Calculated properties

bare TiN(100) versus amorphous SiO2 with 4.1 OH per nm², initial uptake of MoCl5 after the inhibitor HCOOH (100 Pa; a layer with a one-molecule gap in each cell wherever it stays), precursor partial pressure 10 Pa
functional: transition-state theory on optB88-vdW//r2SCAN+rVV10 (no better than guessing on published processes)
remark: r2SCAN+rVV10 missed its lab check on sticking probabilities; first steps on ideal surfaces, not a film's selectivity; one patch of a glass that a learned potential made; the limits are for a further step that takes 1 s or no time; the slab has a lower form; this approach missed its lab check on selectivity; uptake on SiO2 may be too low; uptake on TiN(100) may be too high
lower bound on log10 of the TiN(100):SiO2 uptake-rate ratio at 250 °C: 6.8
log10 of the TiN(100)/SiO2 uptake rate ratio, upper limit, at 250 °C: 11.6